Simulation summary

crystal	symmetry	case	method	remark	mean outward relaxation of the nearest neighbours around the defect [Å]	maximum change in position of a host atom [Å]
MgSn<sub>5</sub> intermetallic	P-62m, No. 189	neutral Sn vacancy (V<sub>Sn</sub>) (next to 2 Mg and 10 Sn), supercell of 36 atoms	DFT (r2SCAN)	doubtful: the cells may differ in a second way, such as a distortion that only some of them made, so their differences needn't come from the stated change	-0.069	0.339